1. In₅As₃Se₃ (Pmm2): r²SCAN net magnetization 0.00 μB/atom
2. V6AuSi (Pm-3): r²SCAN+rVV10 compression modulus 210 GPa
3. V5Si3 (I4/mcm), (111) surface: PBEsol electron work function 4.43 eV
4. melilite-type Y₂Be₂GeO₇: r²SCAN shallow-donor binding energy in the hydrogenic effective-mass approximation 73.5 meV, effective Bohr radius of a hydrogenic donor 8.2 Å, static relative permittivity εr screening a point charge 12.1
5. ThSc2Fe9 (R-3m): r²SCAN volume 14.8 Å3/atom
6. Hf₃Sn (I4/mmm): r²SCAN+rVV10 mass per unit volume 12.62 g/cm3, energy above the convex hull of competing phases 12 meV per atom, cohesive energy per atom 6.18 eV/atom, N(EF) 0.55 per eV per atom
7. As₁₄Te₁₃S₈ (R3̄): r²SCAN+rVV10 ΔEf -0.03 eV/atom
8. Zr₇As₄ (C2/m): r²SCAN volume 20.0 Å3/atom
9. ZnBe₃Te₄ (I4̄2m): r²SCAN+rVV10 net magnetization 0.00 μB/atom
10. (1 0 0)-oriented AuSi surface (Cmcm): r²SCAN surface energy 0.73 J/m^2
11. Zn2InGaO5 (P63/mmc), (10-10) surface: HSE06, as a correction to r²SCAN+rVV10 ionisation potential at the HSE06 level 7.23 eV, E_vac − EC (HSE06) 4.13 eV
12. YInS3 (P212121): HSEsol computed bandgap energy 2.77 eV